1. Ti2InC in P63/mmc: WC near-Fermi-level density of states (DOS, window half-width ≈ 0.2 eV) 0.317 states/eV per atom